Relaxed structures from a DFT study of O2 adsorbed on bare Cu(110)

They can include metastable forms and reference structures, such as a clean host or a free molecule. Learned potentials proposed many of the starting structures, and made any amorphous part.

A slab (Cu72O2, net moment 0.8 μB), relaxed in r2SCAN+rVV10 with the first 24 atoms held:
74
Lattice="10.07 0 0 0 10.6809 0 0 0 23" pbc="T T F"
Cu 1.259 1.78 5
Cu 3.776 1.78 5
Cu 6.294 1.78 5
Cu 8.811 1.78 5
Cu 1.259 5.34 5
Cu 3.776 5.34 5
Cu 6.294 5.34 5
Cu 8.811 5.34 5
Cu 1.259 8.901 5
Cu 3.776 8.901 5
Cu 6.294 8.901 5
Cu 8.811 8.901 5
Cu 0 0 6.259
Cu 2.518 0 6.259
Cu 5.035 0 6.259
Cu 7.553 0 6.259
Cu 0 3.56 6.259
Cu 2.518 3.56 6.259
Cu 5.035 3.56 6.259
Cu 7.553 3.56 6.259
Cu 0 7.121 6.259
Cu 2.518 7.121 6.259
Cu 5.035 7.121 6.259
Cu 7.553 7.121 6.259
Cu 1.263 1.78 7.488
Cu 3.773 1.78 7.49
Cu 6.295 1.78 7.505
Cu 8.81 1.78 7.504
Cu 1.26 5.344 7.507
Cu 3.776 5.344 7.507
Cu 6.293 5.344 7.509
Cu 8.813 5.344 7.51
Cu 1.26 8.898 7.507
Cu 3.776 8.898 7.508
Cu 6.293 8.897 7.51
Cu 8.813 8.898 7.51
Cu 2.519 3.568 8.787
Cu 5.038 3.572 8.754
Cu 7.553 3.569 8.755
Cu 10.069 3.571 8.756
Cu 0.007 7.121 8.766
Cu 2.518 7.121 8.771
Cu 5.029 7.12 8.766
Cu 7.554 7.121 8.76
Cu 2.519 10.673 8.787
Cu 5.038 10.67 8.754
Cu 7.553 10.672 8.755
Cu 10.069 10.67 8.756
Cu 1.236 1.78 9.97
Cu 3.803 1.78 9.976
Cu 6.304 1.78 10.044
Cu 8.802 1.78 10.043
Cu 1.271 5.319 10.081
Cu 3.764 5.318 10.083
Cu 6.292 5.345 10.066
Cu 8.816 5.344 10.067
Cu 1.271 8.922 10.081
Cu 3.764 8.923 10.083
Cu 6.292 8.896 10.066
Cu 8.816 8.897 10.068
Cu 5.052 0.014 11.187
Cu 10.055 0.016 11.191
Cu 5.052 3.546 11.187
Cu 10.055 3.544 11.19
Cu 7.553 3.562 11.194
Cu 0.009 7.12 11.196
Cu 2.518 7.12 11.199
Cu 5.028 7.12 11.196
Cu 7.553 7.12 11.203
Cu 7.553 10.679 11.194
Cu 2.518 0.075 11.276
Cu 2.519 3.486 11.276
O 2.421 1.106 12.862
O 2.421 2.454 12.862

A slab (Cu72O2), relaxed in r2SCAN+rVV10 with the first 24 atoms held:
74
Lattice="10.07 0 0 0 10.6809 0 0 0 23" pbc="T T F"
Cu 1.259 1.78 5
Cu 3.776 1.78 5
Cu 6.294 1.78 5
Cu 8.811 1.78 5
Cu 1.259 5.34 5
Cu 3.776 5.34 5
Cu 6.294 5.34 5
Cu 8.811 5.34 5
Cu 1.259 8.901 5
Cu 3.776 8.901 5
Cu 6.294 8.901 5
Cu 8.811 8.901 5
Cu 0 0 6.259
Cu 2.518 0 6.259
Cu 5.035 0 6.259
Cu 7.553 0 6.259
Cu 0 3.56 6.259
Cu 2.518 3.56 6.259
Cu 5.035 3.56 6.259
Cu 7.553 3.56 6.259
Cu 0 7.121 6.259
Cu 2.518 7.121 6.259
Cu 5.035 7.121 6.259
Cu 7.553 7.121 6.259
Cu 1.254 1.779 7.505
Cu 3.776 1.781 7.505
Cu 6.294 1.775 7.507
Cu 8.812 1.777 7.507
Cu 1.258 5.346 7.512
Cu 3.785 5.353 7.516
Cu 6.294 5.353 7.506
Cu 8.807 5.354 7.518
Cu 1.26 8.89 7.511
Cu 3.778 8.893 7.513
Cu 8.811 8.89 7.513
Cu 6.29 8.905 7.553
Cu 0.002 3.573 8.748
Cu 7.562 3.575 8.745
Cu 2.515 10.663 8.749
Cu 2.517 3.573 8.765
Cu 5.043 3.575 8.759
Cu 0.007 7.118 8.771
Cu 2.516 7.106 8.771
Cu 5.045 7.136 8.793
Cu 7.535 7.14 8.783
Cu 5.029 10.669 8.778
Cu 7.551 10.664 8.773
Cu 10.063 10.662 8.751
Cu 3.776 1.758 9.942
Cu 1.249 1.777 10
Cu 6.33 1.799 9.984
Cu 8.832 1.775 10.037
Cu 1.291 5.294 10.103
Cu 3.779 5.303 10.074
Cu 6.299 5.311 10.073
Cu 8.832 5.337 10.055
Cu 1.266 8.904 10.087
Cu 3.756 8.9 10.055
Cu 8.806 8.899 10.066
Cu 6.242 8.926 10.189
Cu 0.013 0.019 11.186
Cu 2.509 0.016 11.198
Cu 0.018 3.541 11.194
Cu 7.605 3.552 11.187
Cu 5.019 7.05 11.218
Cu 0.009 7.108 11.197
Cu 2.521 7.103 11.201
Cu 7.566 7.067 11.209
Cu 7.62 0.086 11.277
Cu 2.516 3.473 11.29
Cu 5.132 3.554 11.273
Cu 4.95 0.729 11.849
O 6.035 9.968 11.845
O 3.901 2.262 11.995

A slab (Cu72O2), relaxed in rev-vdW-DF2 with the first 24 atoms held:
74
Lattice="10.204 0 0 0 10.8229 0 0 0 23.3059" pbc="T T F"
Cu 1.276 1.804 5.066
Cu 3.826 1.804 5.066
Cu 6.378 1.804 5.066
Cu 8.928 1.804 5.066
Cu 1.276 5.411 5.066
Cu 3.826 5.411 5.066
Cu 6.378 5.411 5.066
Cu 8.928 5.411 5.066
Cu 1.276 9.019 5.066
Cu 3.826 9.019 5.066
Cu 6.378 9.019 5.066
Cu 8.928 9.019 5.066
Cu 0 0 6.342
Cu 2.551 0 6.342
Cu 5.102 0 6.342
Cu 7.653 0 6.342
Cu 0 3.607 6.342
Cu 2.551 3.607 6.342
Cu 5.102 3.607 6.342
Cu 7.653 3.607 6.342
Cu 0 7.216 6.342
Cu 2.551 7.216 6.342
Cu 5.102 7.216 6.342
Cu 7.653 7.216 6.342
Cu 1.265 1.823 7.598
Cu 3.826 1.824 7.601
Cu 6.388 1.823 7.598
Cu 8.929 1.832 7.609
Cu 1.264 5.411 7.625
Cu 3.826 5.411 7.613
Cu 6.389 5.411 7.625
Cu 1.265 9 7.599
Cu 3.827 8.998 7.601
Cu 6.388 9 7.599
Cu 8.929 8.991 7.609
Cu 8.928 5.411 7.684
Cu 0.002 0 8.843
Cu 2.562 0 8.823
Cu 5.092 0 8.823
Cu 7.651 0.001 8.843
Cu 2.54 3.62 8.873
Cu 5.112 3.619 8.873
Cu 7.669 3.647 8.949
Cu 10.189 3.647 8.949
Cu 2.54 7.203 8.873
Cu 5.113 7.203 8.873
Cu 7.67 7.175 8.949
Cu 10.188 7.175 8.949
Cu 1.317 1.757 10.128
Cu 6.336 1.757 10.128
Cu 8.929 1.761 10.139
Cu 1.317 9.066 10.127
Cu 6.336 9.066 10.127
Cu 8.929 9.062 10.138
Cu 3.826 1.768 10.153
Cu 1.278 5.411 10.232
Cu 3.826 5.412 10.212
Cu 6.376 5.411 10.232
Cu 3.827 9.055 10.152
Cu 8.929 5.411 10.713
Cu 0.014 -0.001 11.332
Cu 7.64 -0.001 11.332
Cu 2.59 3.556 11.324
Cu 5.064 3.556 11.324
Cu 2.59 7.268 11.324
Cu 5.063 7.267 11.324
Cu 2.559 0 11.351
Cu 5.095 0 11.351
Cu 0.168 3.36 11.467
Cu 7.486 3.359 11.467
Cu 0.168 7.463 11.466
Cu 7.484 7.463 11.466
O 8.928 4.074 12.294
O 8.928 6.747 12.29

A slab (Cu72O2), relaxed in vdW-DF2 with the first 24 atoms held:
74
Lattice="10.6168 0 0 0 11.2608 0 0 0 24.2489" pbc="T T F"
Cu 1.327 1.877 5.271
Cu 3.981 1.877 5.271
Cu 6.636 1.877 5.271
Cu 9.289 1.877 5.271
Cu 1.327 5.63 5.271
Cu 3.981 5.63 5.271
Cu 6.636 5.63 5.271
Cu 9.289 5.63 5.271
Cu 1.327 9.384 5.271
Cu 3.981 9.384 5.271
Cu 6.636 9.384 5.271
Cu 9.289 9.384 5.271
Cu 0 0 6.599
Cu 2.655 0 6.599
Cu 5.308 0 6.599
Cu 7.963 0 6.599
Cu 0 3.753 6.599
Cu 2.655 3.753 6.599
Cu 5.308 3.753 6.599
Cu 7.963 3.753 6.599
Cu 0 7.508 6.599
Cu 2.655 7.508 6.599
Cu 5.308 7.508 6.599
Cu 7.963 7.508 6.599
Cu 1.331 1.886 7.904
Cu 3.981 1.892 7.926
Cu 6.632 1.886 7.904
Cu 9.29 1.898 7.912
Cu 1.295 5.631 7.942
Cu 3.982 5.631 7.918
Cu 6.668 5.631 7.942
Cu 1.331 9.375 7.904
Cu 3.982 9.369 7.926
Cu 6.631 9.375 7.904
Cu 9.29 9.363 7.912
Cu 9.29 5.631 7.983
Cu 0.01 0 9.195
Cu 2.657 0 9.197
Cu 5.306 0 9.198
Cu 7.953 0 9.195
Cu 2.642 3.774 9.218
Cu 5.321 3.773 9.218
Cu 2.642 7.488 9.218
Cu 5.321 7.488 9.218
Cu 7.965 3.768 9.288
Cu 10.615 3.768 9.288
Cu 7.965 7.493 9.289
Cu 10.614 7.493 9.289
Cu 9.29 1.859 10.535
Cu 9.29 9.402 10.535
Cu 1.349 1.867 10.573
Cu 3.981 1.857 10.601
Cu 6.614 1.868 10.572
Cu 1.292 5.631 10.646
Cu 3.981 5.631 10.616
Cu 6.671 5.63 10.645
Cu 1.349 9.393 10.573
Cu 3.981 9.405 10.601
Cu 6.614 9.394 10.573
Cu -0.001 0 11.752
Cu 2.651 0 11.774
Cu 5.312 0.001 11.774
Cu 7.963 0 11.752
Cu 2.682 3.736 11.759
Cu 5.281 3.736 11.759
Cu 2.682 7.525 11.759
Cu 5.281 7.525 11.759
Cu 0.141 3.593 11.932
Cu 7.822 3.593 11.932
Cu 0.141 7.668 11.932
Cu 7.822 7.669 11.933
O 9.289 3.792 13.14
O 9.29 7.464 13.14
Cu 9.289 5.628 13.171

A slab (Cu72O2), relaxed in RPBE with the first 24 atoms held:
74
Lattice="10.3882 0 0 0 11.0184 0 0 0 23.7268" pbc="T T F"
Cu 1.299 1.836 5.158
Cu 3.895 1.836 5.158
Cu 6.493 1.836 5.158
Cu 9.089 1.836 5.158
Cu 1.299 5.509 5.158
Cu 3.895 5.509 5.158
Cu 6.493 5.509 5.158
Cu 9.089 5.509 5.158
Cu 1.299 9.182 5.158
Cu 3.895 9.182 5.158
Cu 6.493 9.182 5.158
Cu 9.089 9.182 5.158
Cu 0 0 6.457
Cu 2.598 0 6.457
Cu 5.194 0 6.457
Cu 7.792 0 6.457
Cu 0 3.672 6.457
Cu 2.598 3.672 6.457
Cu 5.194 3.672 6.457
Cu 7.792 3.672 6.457
Cu 0 7.346 6.457
Cu 2.598 7.346 6.457
Cu 5.194 7.346 6.457
Cu 7.792 7.346 6.457
Cu 1.296 1.827 7.744
Cu 3.895 1.822 7.745
Cu 6.496 1.827 7.744
Cu 9.091 1.83 7.747
Cu 1.299 5.509 7.722
Cu 3.895 5.509 7.742
Cu 6.491 5.509 7.722
Cu 9.089 5.509 7.708
Cu 1.296 9.191 7.745
Cu 3.896 9.195 7.745
Cu 6.496 9.191 7.745
Cu 9.091 9.189 7.747
Cu 2.583 0 9.043
Cu 5.209 0 9.043
Cu 5.189 3.65 9.018
Cu 0.01 3.655 9.047
Cu 2.601 3.651 9.018
Cu 7.782 3.655 9.047
Cu 0.009 7.362 9.047
Cu 2.601 7.368 9.018
Cu 5.191 7.368 9.018
Cu 7.783 7.362 9.047
Cu 7.794 0.001 9.054
Cu 10.386 0 9.054
Cu 9.091 5.509 10.189
Cu 1.339 5.509 10.281
Cu 3.895 5.51 10.342
Cu 6.452 5.509 10.281
Cu 3.895 1.829 10.379
Cu 1.272 1.871 10.419
Cu 6.519 1.871 10.419
Cu 9.091 1.872 10.403
Cu 1.272 9.148 10.418
Cu 6.519 9.148 10.418
Cu 9.091 9.147 10.402
Cu 3.896 9.19 10.378
Cu 2.586 0 11.541
Cu 5.205 0 11.541
Cu 7.8 -0.001 11.547
Cu 10.38 -0.001 11.547
Cu 2.607 3.69 11.523
Cu 5.186 3.69 11.523
Cu 2.607 7.33 11.523
Cu 5.184 7.329 11.523
Cu 0.032 3.781 11.628
Cu 7.761 3.78 11.628
Cu 0.032 7.237 11.627
Cu 7.759 7.237 11.627
O 9.089 4.734 12.789
O 9.089 6.282 12.785

A slab (Cu72O2), relaxed in rev-vdW-DF2 with the first 24 atoms held:
74
Lattice="10.204 0 0 0 10.8229 0 0 0 23.3059" pbc="T T F"
Cu 1.276 1.804 5.066
Cu 3.826 1.804 5.066
Cu 6.378 1.804 5.066
Cu 8.928 1.804 5.066
Cu 1.276 5.411 5.066
Cu 3.826 5.411 5.066
Cu 6.378 5.411 5.066
Cu 8.928 5.411 5.066
Cu 1.276 9.019 5.066
Cu 3.826 9.019 5.066
Cu 6.378 9.019 5.066
Cu 8.928 9.019 5.066
Cu 0 0 6.342
Cu 2.551 0 6.342
Cu 5.102 0 6.342
Cu 7.653 0 6.342
Cu 0 3.607 6.342
Cu 2.551 3.607 6.342
Cu 5.102 3.607 6.342
Cu 7.653 3.607 6.342
Cu 0 7.216 6.342
Cu 2.551 7.216 6.342
Cu 5.102 7.216 6.342
Cu 7.653 7.216 6.342
Cu 1.272 1.802 7.606
Cu 3.827 1.805 7.605
Cu 6.378 1.798 7.607
Cu 8.93 1.801 7.608
Cu 1.275 5.415 7.613
Cu 3.836 5.424 7.615
Cu 6.379 5.425 7.605
Cu 8.925 5.425 7.619
Cu 1.276 9.009 7.611
Cu 3.829 9.011 7.612
Cu 8.927 9.009 7.615
Cu 6.374 9.024 7.655
Cu 0.006 3.62 8.863
Cu 2.552 3.62 8.881
Cu 5.111 3.623 8.874
Cu 7.664 3.622 8.858
Cu 0.006 7.213 8.884
Cu 2.549 7.199 8.883
Cu 5.114 7.232 8.906
Cu 7.636 7.239 8.898
Cu 2.551 10.804 8.861
Cu 5.097 10.81 8.893
Cu 7.65 10.807 8.89
Cu 10.198 10.805 8.865
Cu 1.271 1.797 10.135
Cu 3.828 1.778 10.071
Cu 6.416 1.825 10.113
Cu 8.954 1.799 10.167
Cu 1.312 5.363 10.238
Cu 3.83 5.374 10.203
Cu 6.388 5.384 10.2
Cu 8.953 5.409 10.185
Cu 1.28 9.018 10.213
Cu 3.804 9.014 10.18
Cu 8.921 9.019 10.2
Cu 6.316 9.056 10.336
Cu 0.015 0.019 11.337
Cu 2.544 0.002 11.338
Cu 0.025 3.586 11.344
Cu 7.715 3.602 11.333
Cu 0.009 7.202 11.346
Cu 7.731 0.094 11.431
Cu 2.553 3.518 11.439
Cu 5.215 3.617 11.419
Cu 5.087 7.141 11.365
Cu 2.555 7.198 11.351
Cu 7.665 7.164 11.356
Cu 5.008 0.777 12.019
O 6.11 10.152 11.988
O 3.974 2.34 12.162

A slab (Cu72O2), relaxed in vdW-DF2 with the first 24 atoms held:
74
Lattice="10.6168 0 0 0 11.2608 0 0 0 24.2489" pbc="T T F"
Cu 1.327 1.877 5.271
Cu 3.981 1.877 5.271
Cu 6.636 1.877 5.271
Cu 9.289 1.877 5.271
Cu 1.327 5.63 5.271
Cu 3.981 5.63 5.271
Cu 6.636 5.63 5.271
Cu 9.289 5.63 5.271
Cu 1.327 9.384 5.271
Cu 3.981 9.384 5.271
Cu 6.636 9.384 5.271
Cu 9.289 9.384 5.271
Cu 0 0 6.599
Cu 2.655 0 6.599
Cu 5.308 0 6.599
Cu 7.963 0 6.599
Cu 0 3.753 6.599
Cu 2.655 3.753 6.599
Cu 5.308 3.753 6.599
Cu 7.963 3.753 6.599
Cu 0 7.508 6.599
Cu 2.655 7.508 6.599
Cu 5.308 7.508 6.599
Cu 7.963 7.508 6.599
Cu 1.324 1.874 7.92
Cu 3.981 1.884 7.918
Cu 6.637 1.871 7.918
Cu 9.292 1.875 7.922
Cu 1.326 5.629 7.924
Cu 3.996 5.645 7.931
Cu 9.288 5.648 7.932
Cu 6.638 5.652 7.915
Cu 1.327 9.373 7.92
Cu 3.984 9.37 7.914
Cu 9.285 9.377 7.929
Cu 6.636 9.394 7.975
Cu 0.012 3.769 9.214
Cu 2.66 3.767 9.247
Cu 5.321 3.776 9.236
Cu 7.979 3.78 9.203
Cu 0.004 7.505 9.232
Cu 2.644 7.472 9.227
Cu 2.658 11.236 9.208
Cu 5.301 11.237 9.227
Cu 10.606 11.24 9.212
Cu 5.337 7.542 9.267
Cu 7.946 7.547 9.25
Cu 7.953 11.24 9.258
Cu 3.989 1.818 10.474
Cu 6.698 1.913 10.505
Cu 1.33 1.86 10.554
Cu 9.331 1.87 10.593
Cu 3.985 5.58 10.632
Cu 6.658 5.615 10.624
Cu 9.329 5.639 10.611
Cu 1.318 9.367 10.633
Cu 3.93 9.354 10.569
Cu 9.27 9.39 10.631
Cu 1.377 5.567 10.695
Cu 6.496 9.478 10.893
Cu 0.023 0.011 11.781
Cu 0.04 3.726 11.79
Cu 8.062 3.764 11.763
Cu 5.276 7.424 11.806
Cu 0.004 7.497 11.785
Cu 2.654 7.485 11.793
Cu 7.961 7.481 11.785
Cu 2.631 11.224 11.765
Cu 8.105 0.118 11.924
Cu 2.639 3.632 11.92
Cu 5.499 3.804 11.891
O 6.384 10.741 12.477
Cu 5.217 0.924 12.561
O 4.186 2.536 12.608

A slab (Cu72O2), relaxed in RPBE with the first 24 atoms held:
74
Lattice="10.3882 0 0 0 11.0184 0 0 0 23.7268" pbc="T T F"
Cu 1.299 1.836 5.158
Cu 3.895 1.836 5.158
Cu 6.493 1.836 5.158
Cu 9.089 1.836 5.158
Cu 1.299 5.509 5.158
Cu 3.895 5.509 5.158
Cu 6.493 5.509 5.158
Cu 9.089 5.509 5.158
Cu 1.299 9.182 5.158
Cu 3.895 9.182 5.158
Cu 6.493 9.182 5.158
Cu 9.089 9.182 5.158
Cu 0 0 6.457
Cu 2.598 0 6.457
Cu 5.194 0 6.457
Cu 7.792 0 6.457
Cu 0 3.672 6.457
Cu 2.598 3.672 6.457
Cu 5.194 3.672 6.457
Cu 7.792 3.672 6.457
Cu 0 7.346 6.457
Cu 2.598 7.346 6.457
Cu 5.194 7.346 6.457
Cu 7.792 7.346 6.457
Cu 1.295 1.834 7.736
Cu 3.896 1.838 7.74
Cu 6.493 1.83 7.737
Cu 9.091 1.833 7.737
Cu 1.298 5.512 7.744
Cu 3.906 5.522 7.747
Cu 6.494 5.526 7.736
Cu 1.3 9.171 7.741
Cu 3.898 9.173 7.741
Cu 9.088 9.172 7.747
Cu 9.086 5.525 7.75
Cu 6.49 9.189 7.794
Cu 0.007 3.685 9.017
Cu 2.6 3.682 9.041
Cu 5.204 3.688 9.029
Cu 7.803 3.689 9.011
Cu 0.005 7.343 9.04
Cu 2.593 7.324 9.037
Cu 2.598 11 9.018
Cu 5.186 11.004 9.046
Cu 7.787 11.001 9.049
Cu 10.381 10.999 9.019
Cu 5.212 7.369 9.068
Cu 7.773 7.375 9.058
Cu 1.298 1.829 10.308
Cu 3.901 1.806 10.256
Cu 9.119 1.832 10.338
Cu 6.535 1.863 10.277
Cu 3.865 9.167 10.346
Cu 1.34 5.453 10.419
Cu 3.9 5.468 10.377
Cu 6.501 5.476 10.377
Cu 9.117 5.504 10.362
Cu 1.299 9.179 10.39
Cu 9.077 9.184 10.381
Cu 6.416 9.25 10.574
Cu 0.012 0.021 11.524
Cu 2.584 0 11.524
Cu 0.033 3.646 11.533
Cu 7.858 3.666 11.519
Cu 0.008 7.33 11.535
Cu 2.599 7.325 11.54
Cu 7.799 7.291 11.544
Cu 7.87 0.112 11.631
Cu 2.618 3.56 11.643
Cu 5.308 3.671 11.616
Cu 5.176 7.265 11.555
O 6.232 10.402 12.239
Cu 5.121 0.851 12.259
O 4.068 2.419 12.441
